First-principles data

Formula; Symmetry; Method; Result
C4H7CdN3O6S; P-1, triclinic; r2SCAN+rVV10; "hole effective mass mh* at 14° to the [10−1] axis 1.4 m₀; hole effective mass mh* at 20° to the [110] axis 6.2 m₀; hole effective mass mh* at 23° to the [1−11] axis 11 m₀"
TiMnLaSrO6; Pc, monoclinic; r2SCAN+U; "b-axis hole effective mass 0.57 m₀; a-axis hole mass mh,a 0.62 m₀"